Ta(CH$_{3}$)$_{4}$Cl surface species on an Al$_{3}$Ta(110) slab with aluminum termination; rev-vdW-DF2; shortest bond from adsorbate Ta to surface Ta 2.74 Å; shortest bond from adsorbate Ta to surface Al 2.82 Å; shortest bond from adsorbate C to surface Al 2.12 Å; shortest bond from adsorbate Cl to surface Al 2.38 Å; longest Ta-C bond length within the adsorbate 2.58 Å; Ta-Cl bond length within the adsorbate 2.60 Å
zinc blende BP, Al dopant on a B site, neutral, 1e20 defects/cm³; HSE06 (partly with r2SCAN force constants) + T-matrix and Boltzmann transport (remark: the same calculation in r2SCAN missed its lab check); lattice thermal conductivity at 300 K (with only the defect's mass change) 402 W/(m K); lattice thermal conductivity at 300 K (with only the defect's force-constant change) 280 W/(m K)
gaseous SnMeCl, name: chloro(methyl)tin; ωB97M-V without VV10//ωB97X-D3(BJ) (remark: not checked against measurements); mean static electronic polarizability 10.7 Å³
amorphous Si3N4 with 4.3 NH2 and 4.3 NH per nm², reaction N-H* + Hf(NMe2)4 → N-Hf(NMe2)3* + HNMe2 (Hf(NMe2)4 = tetrakis(dimethylamido)hafnium) at a full inhibitor layer of 1,2,4-triazole (bound by triazole + NH2* → C2H2N3* + NH3; 3.4 per nm²), less one molecule per cell,, 1.16 nm² cell; rev-vdW-DF2//r2SCAN+rVV10 (remark: not checked against measurements; its edge-sharing tetrahedra may be unusually reactive; one patch of a glass that a learned potential made; the slab has a lower form); transition-state energy (relative to the separated reactants) 0.11 eV; activation barrier (from the adsorbed state) 1.17 eV; shift of the transition-state energy by the inhibitor (inhibited less uninhibited surface, each at its best site) 0.74 eV; reaction energy (from the separated reactants to the adsorbed products) -0.04 eV; reaction energy (from the separated reactants to the separated products) -0.16 eV
regular Ga-O bond near the interface of amorphous SiO2 on β-Ga2O3(010), 1.5 Å into the β-Ga2O3 from interface 1, total charge 0, reaction: Ga-O + H2 → Ga-H + H-O; r2SCAN meta-GGA (remark: one path at one site in one model; only H's modes are counted; not checked against measurements); zero-point correction to the forward barrier (with hydrogen) 0.017 eV; zero-point correction to the forward barrier (with deuterium) 0.012 eV; zero-point correction to the reverse barrier (with hydrogen) -0.019 eV; zero-point correction to the reverse barrier (with deuterium) -0.013 eV; zero-point correction to the reaction energy (with hydrogen) 0.036 eV; zero-point correction to the reaction energy (with deuterium) 0.025 eV
single Cl atom on hydroxylated monoclinic-phase ZrO$_{2}$(001) with a bridging OH density of 7.5 nm⁻², coverage 0.93 per nm²; HSE06-D3//r2SCAN+rVV10 (remark: not checked against measurements); adsorption energy (negative if bound) -1.18 eV; adsorption energy (against half a free Cl2 molecule) 0.14 eV
TiSi2 (Fddd), free-standing 1.98 nm thick (111) film, with a the shortest axis and c the longest, 32 atomic layers, both faces Si-terminated and cut 0.28 Å above the next Si layer, 300 K, current along [10-1]; PBEsol on rescaled r2SCAN geometries (remark: not checked against measurements; partly reconstructed from the ideal cut); ballistic conductance per width (Fermi level shifted by -0.2 eV) 11.9 G₀/nm; ballistic conductance per width (Fermi level shifted by -0.1 eV) 12.0 G₀/nm; ballistic conductance per width (Fermi level shifted by +0.1 eV) 9.33 G₀/nm; ballistic conductance per width (Fermi level shifted by +0.2 eV) 8.80 G₀/nm
CuAu-I Ga$_{0.5}$Al$_{0.5}$As, Bi dopant on an Al site, an ordered alloy; DD-RSH-CAM; distance from the Bi atom to its nearest neighbour, As (charge +2) 2.66 Å; displacement of the Bi atom from the lattice site (charge +2) 0.02 Å
short-circuited Pt(001)/PbTiO$_{3}$(001)/Pt(001) capacitor with a tetragonal P4mm film, 21 cation planes thick, ending in TiO2, fcc Pt strained to fit the film, abrupt single-domain model, planes counted from the interface that the polarization points away from; r2SCAN+rVV10 (remark: not checked against measurements); density of states at the Fermi level in cation plane 7 1.9e-06 per eV per cation; density of states at the Fermi level in cation plane 8 8.4e-08 per eV per cation; density of states at the Fermi level in cation plane 9 1.4e-07 per eV per cation; density of states at the Fermi level in cation plane 10 6.1e-09 per eV per cation; density of states at the Fermi level in cation plane 11 1.7e-07 per eV per cation; density of states at the Fermi level in cation plane 12 3.3e-08 per eV per cation
SnO2 (P42/mnm) with W on 3.12% of the Sn sites (8.6×10²⁰ cm⁻³), periodic array of neutral dopants, at the undoped r2SCAN lattice, no spin-orbit coupling; LAK on r2SCAN geometries (remark: not checked against measurements); calculated band gap of the undoped host 2.192 eV
diamond(100)-(2×1), with one H on each dimer atom, band of the C-H stretch of CH bonded to three C (mixed with the motion of the slab's own bonds; 16 modes per cell), 1.0 nm² cell; DFT (PBEsol) (remark: not checked against measurements); infrared intensity (per cell, field normal to the surface) 130 km/mol
monoclinic HfO$_{2}$ (P2$_{1}$/c), Ti dopant on a Hf site, charge -1, spin 1/2, about C1 symmetry, nucleus: Ti with 7 O at 2.03 to 2.32 Å, part of the defect and with the most spin; HSE06 hybrid DFT (remark: transition-metal guests' couplings missed their lab check; much of the isotropic part may be the PAW potential's error; the orbital term is left out, and may be large); principal ⁴⁷Ti hyperfine value (smallest in size) 14.3 MHz; principal ⁴⁷Ti hyperfine value (middle in size) 39.1 MHz; principal ⁴⁷Ti hyperfine value (largest in size) 76.9 MHz; core-polarization part of the isotropic ⁴⁷Ti hyperfine coupling 61.6 MHz
polar o-Hf$_{0.5}$Zr$_{0.5}$O$_{2}$ with 6.25% of the cations replaced by Ba and 3.12% of the O sites left vacant as compensation, (111) film at +2% biaxial strain, one quasi-random Hf15Zr15Ba2O62 cell; r2SCAN meta-GGA (remark: not checked against measurements; the polar phase is strongly distorted); lattice constant a 5.309 Å; lattice constant b 5.102 Å; lattice constant c 5.174 Å
the aqueous oxidation of the Si-H bond of Si(OH)F2-H by H2O2, 3 further explicit waters, etchant at 1 mol/L, multistep oxidation; r2SCAN-D4/SMD//B3LYP-D4 (remark: this method missed its lab check; the change with temperature is unreliable); log10 of the Eyring rate per bond in s⁻¹ (80 °C, 1 mol/L of etchant) 4.1
the gas-phase dissociation TaCl(OH) → Ta(OH) + Cl; PBE0-D3(BJ)//ωB97X-D3(BJ) (remark: not checked against measurements; a ground state's spin is unsure); bond dissociation energy at 0 K 5.33 eV
SiBr$_{3}$Cl* → SiBr$_{2}$Cl* + Br* on the Si-terminated TaSi$_{2}$(10$\bar{1}$2) surface; optB88-vdW//rev-vdW-DF2 (remark: not checked against measurements); reaction energy (each species adsorbed separately) -1.21 eV